With Ziman's formula (on r2SCAN's electron-phonon coupling, with PBEsol's spin-orbit correction), we obtain for Ta2N (space group Pnnm) (spin-orbit: if heavy) a temperature coefficient of the phonon-limited resistivity at 300 K (r2SCAN, with any spin-orbit correction) of 0.383 % per K.